DFT results

## Ga2PAs (R3m), Sn substituting for Ga (next to 4 As), 1 in 16
DFT-PBEsol results
lattice parameter a: 3.959 Å
unit-cell edge length c: 38.71 Å
average of the 4 shortest interatomic distances from the doping site: 2.601 Å
atomic volume change ΔΩ/Ω_0: 2.571 %